Computed values

AuCuIn4 (space group P4/mmm), (101) surface, 7.4 Å film; HSE06 (remark: doubtful: it includes the strain energy of another functional's geometry); surface energy 0.7 J/m2
Ta6Ni7 (space group R-3m), (10-11) surface, 4.1 Å film; HSE06 (remark: doubtful: it includes the strain energy of another functional's geometry); surface energy 2.9 J/m2
AgIn4 (space group I4/m), (100) surface, 6.9 Å film; WC (remark: doubtful: it includes the strain energy of another functional's geometry); surface energy 0.4 J/m2
orthorhombic PdSn, (110) face, thickness t = 6.6 Å; PET-MAD-S 1.6 (machine-learned potential); surface energy 1.1 J/m2